RPBE gives a single Cu adatom at a B step (with a triangular microfacet), with W in every second site of its edge, of Cu(111) (remark: the adatom is partly embedded, or the surface buckles under it; the added element's arrangement is assumed) a step attachment energy at the ascending step edge, relative to the terrace (negative if bound to the step) of -0.849 eV.